Computed values

According to HSE06 hybrid DFT, Ag2BaF8Si (P2/m, #10) has a calculated min. direct gap of 4.21 eV and a bandgap calculated with spin–orbit coupling (SOC) of 4.16 eV.